r²SCAN gives cubic BaSnO3 in Pm-3m a calculated band-gap energy of 1.56 eV. When it is measured, the band gap is 2.99 eV (cubic perovskite, single crystal, 298 K, indirect, melt-grown, undoped, optical absorption).
HSE predicts that Sr2ScF7 in P21/c has a calculated band-gap energy of 9.02 eV.
r2SCANh predicts that A-site-ordered perovskite SrCu₃Sn₄O₁₂ has a calculated band-gap energy of 2.89 eV.
DD-r2SCANH gives sulfur(IV) oxide in Aea2, No. 41 a calculated band-gap energy of 6.65 eV.
HSE predicts that CuGaSnSe4 in I-4 has a calculated band-gap energy of 1.41 eV. Measurements on CuGaSnSe4 (tetragonal) find a band gap of 1.42 eV.
r²SCAN predicts that HfMoN (hafnium molybdenum nitride) in P4/nmm, No. 129 has a calculated band-gap energy of 0.00 eV.
HSE gives SrCa₃Hf₄O₁₂ (strontium calcium hafnium oxide) in Pm, No. 6 a calculated band-gap energy of 6.07 eV.
r²SCAN predicts that ZrWO4 in P2/c has a calculated band-gap energy of 0.45 eV.
r²SCAN gives ZrMoN₂ (zirconium molybdenum nitride) in P4/mmm, No. 123 a calculated band-gap energy of 0.00 eV.
r²SCAN predicts that the La-Mg-Ni compound LaMg₄Ni₂ in P4₂/mnm, No. 136 has a calculated band-gap energy of 0.00 eV.
an optimally tuned hybrid predicts that Sc₂TiO₅ (scandium titanium oxide) in Cmc2₁, No. 36 has a calculated band-gap energy of 5.64 eV.
HSE gives Ba3V2O7 in I4/mmm a calculated band-gap energy of 1.21 eV.